DFT results

NbZr3Si4 [Pmmm] by r2SCAN meta-GGA -> average DOS within approximately ±0.2 eV of the Fermi level 0.413 states/eV per atom
Ga2S2Se [P-3m1], on the lattice of Sc2S2Se by PBE+D3(BJ) -> average DOS within approximately ±0.2 eV of the Fermi level 0.475 states/eV per atom
hafnium molybdenum nitride (HfMoN2) [P-6m2] by GGA-PBE -> average DOS within approximately ±0.2 eV of the Fermi level 0.604 states/eV per atom, ⟨vF⟩ 2.901 10⁵ m/s
Cd1 F2 H2 Hg1 [Cmmm] by PBE+D3(BJ) -> average DOS within approximately ±0.2 eV of the Fermi level 0.116 states/eV per atom
ZrTi4N5 [Immm], at 1.5 GPa by GGA-PBE -> average DOS within approximately ±0.2 eV of the Fermi level 0.398 states/eV per atom
Al4 As1 Sb3 [Cmmm], pressurized to 4 GPa by r2SCAN meta-GGA -> average DOS within approximately ±0.2 eV of the Fermi level 0.412 states/eV per atom
C3 Ge2 Sn5 [R3m] by rSCAN -> average DOS within approximately ±0.2 eV of the Fermi level 0.200 states/eV per atom
MnFeCo3Ni3 [P-4m2], at 6 GPa by GGA-PBEsol -> average DOS within approximately ±0.2 eV of the Fermi level 1.168 states/eV per atom, spin polarisation of the electronic states near the Fermi level 6.56 %, maximum local spin moment 2.544 Bohr magnetons
Rh-Cu-Al compound RhCuAl4 [P4/mmm], pressurized to 12 GPa by SCAN -> average DOS within approximately ±0.2 eV of the Fermi level 0.403 states/eV per atom
Pd3Ni3GeSi2 [P-6] by WC -> average DOS within approximately ±0.2 eV of the Fermi level 0.247 states/eV per atom
hafnium tungsten nitride (HfWN2) [P-6m2], strained +1.12% in shear between [0001] and [11-20] by DFT-LDA -> average DOS within approximately ±0.2 eV of the Fermi level 0.347 states/eV per atom, ⟨vF⟩ 2.802 10⁵ m/s, E(ε) − E(0) 0.746 meV per atom, shear stress 1.983 GPa
titanium niobium silicide (TiNbSi4) [F222], (010) biaxial strain, ε∥ = -3.6%, ε⊥ = 0 by GGA-PBE -> average DOS within approximately ±0.2 eV of the Fermi level 0.253 states/eV per atom, E(ε) − E(0) 63.27 meV per atom, avg. in-plane stress (+ = tension) -21.00 GPa
Br1 Cu1 Mg1 P1 [R3m], with the lattice vectors of MgCuPCl by DFT-LDA -> average DOS within approximately ±0.2 eV of the Fermi level 0.288 states/eV per atom, ⟨vF⟩ 5.783 10⁵ m/s
gold lead phosphide (Au2PbP2) [Cmcm], (010) in-plane biaxial strain of -0.75% by GGA-PBE -> average DOS within approximately ±0.2 eV of the Fermi level 0.331 states/eV per atom, E(ε) − E(0) 1.271 meV per atom, avg. in-plane stress (+ = tension) -1.310 GPa
indium [I-43d] by rSCAN -> average DOS within approximately ±0.2 eV of the Fermi level 0.483 states/eV per atom
cesium mercury selenide (CsHgSe) [Cmcm], with the lattice vectors of CsAuSe by r2SCAN meta-GGA -> average DOS within approximately ±0.2 eV of the Fermi level 1.011 states/eV per atom